First-principles data

| compound | space group | system | theory | remark | result |
|---|---|---|---|---|---|
| gaseous TiCl2(OtBu)⁻ | - | triplet, anion of: (tert-butoxo)dichlorotitanium | B2GP-PLYP-D3(BJ)//ωB97X-D3(BJ) | the singlet is spin-contaminated, so the true gap may differ much | electronic energy of the singlet relative to the triplet 0.26 eV |
| NiRhP | P-62m | cell and coordinates from the r²SCAN meta-GGA | LAK | - | mean Fermi velocity 3.41 ×10⁵ m/s |
| Ar + Au system (two neutral atoms in free space) | - | most stable electronic state found, E = 0 for the dissociated atoms | scalar-relativistic PBE0 | not checked against measurements | interaction energy (0.3 Å apart) 8225.3 eV; interaction energy (0.35 Å apart) 5534.8 eV; interaction energy (0.4 Å apart) 3835.1 eV; interaction energy (0.45 Å apart) 2715.6 eV; interaction energy (0.5 Å apart) 1969.7 eV; interaction energy (0.6 Å apart) 1108.1 eV |
| monoclinic (P21/c) Hf0.5Zr0.5O2 where La and Ga occupy 6.25% and 6.25% of the cation sites and compensating vacancies occupy 3.12% of the O sites | - | stress-free, Hf14Zr14La2Ga2O62 SQS supercell, one configuration | r²SCAN+rVV10 | not checked against measurements | mean optical permittivity 4.66 |
| wz-AlN with a cation-site Lu concentration of 8.33% | - | (0001) thin film, in-plane biaxial strain 0%, one Al44Lu4N48 quasirandom supercell, homogeneous ferroelectric switching along the path through the planar h-BN-like configuration | HSE06 on r²SCAN+rVV10 geometries | not checked against measurements | switching barrier 403.1 meV per formula unit |
| wurtzite GaN alloyed with Be and Sn at 12.5% and 12.5% of the cation sites, respectively | - | stress-free, Ga36Be6Sn6N48 SQS supercell, one configuration | r²SCAN | not checked against measurements | lattice constant a 3.185 Å; lattice constant c 5.171 Å |
| non-crystalline InGaZnO4 formed by cooling at 270 kelvin per picosecond | - | In atom (neighbours O at 2.07, 2.11, 2.22 and 2.36 Å; nearest metal Zn at 2.91 Å; 1.77 Å from the defect) with the most spin in its sphere at an O vacancy (charge +1; the missing O was bonded to 1 In and 3 Zn; nearest metals In at 1.8 Å, Zn at 2.2 Å, Zn at 2.4 Å, Zn at 2.5 Å and Ga at 3.5 Å) | r²SCAN | a learned potential made the glass; it may ionize in a larger cell; this form is never the stable one in HSE06 | net s spin on the atom (in its PAW sphere) 0.106 electrons; net p spin on the atom (in its PAW sphere) 0.064 electrons; net d spin on the atom (in its PAW sphere) 0.010 electrons |
| cubic diamond (C) | - | substitutional Ca atom (Ca_C), [defect] = 1×10²⁰ cm⁻³, q = -2, ignoring scattering from mobile carriers | HSE06 (partly with r²SCAN force constants) + T-matrix and Boltzmann transport | the same calculation in r2SCAN missed its lab check on dopants that give free carriers; from a small supercell, whose images affect the defect strongly | mean phonon-defect scattering rate (4 THz) 1500 ns⁻¹; mean phonon-defect scattering rate (6 THz) 23 ns⁻¹; mean phonon-defect scattering rate (8 THz) 25 ns⁻¹; mean phonon-defect scattering rate (12 THz) 70 ns⁻¹; mean phonon-defect scattering rate (16 THz) 160 ns⁻¹; mean phonon-defect scattering rate (24 THz) 130 ns⁻¹ |
| gas-phase dissociative ionization e⁻ + GaMe2(SiH3) → GaMe2⁺ + SiH3 + 2 e⁻ | - | - | ωB97M-V//ωB97X-D3(BJ) | not checked against measurements | thermochemical threshold energy at 0 K 8.85 eV |
| the reaction BHN(CH3)2* → BN(CH3)2* + H* on W(110) | - | - | harmonic transition-state theory on rev-vdW-DF2 | this method missed its lab check on barriers | log10 of the forward rate constant in s⁻¹ (200 °C) 9.9; log10 of the forward rate constant in s⁻¹ (300 °C) 10.5; log10 of the forward rate constant in s⁻¹ (400 °C) 11.0; log10 of the backward rate constant in s⁻¹ (300 °C, per site at unit coverages) 9.3 |
| the gas-phase reaction AlH(CH3)I → AlH(CH3) + I | - | - | ωB97M(2)//PBE0-D3(BJ) | not checked against measurements | reaction enthalpy at 298 K 361.2 kJ/mol |
| the reactant complex of the gas-phase reaction Si(OCH3)3(CH2CH2CH3) + C6H5OH → Si(OCH3)2(OC6H5)(CH2CH2CH3) + CH3OH | - | singlet; second reactant: a molecular model of a phenolic hydroxyl; surface modeled: an oxidised carbon mask, or a resist | ωB97X-D3(BJ) | - | Si-O distance (bond that the reaction breaks) 1.66 Å; Si-O Mayer bond order (bond that the reaction breaks) 1.06; H-O distance (bond that the reaction breaks) 0.98 Å; H-O Mayer bond order (bond that the reaction breaks) 0.93; Si-O distance (bond that the reaction forms) 3.58 Å; Si-O Mayer bond order (bond that the reaction forms) 0.03 |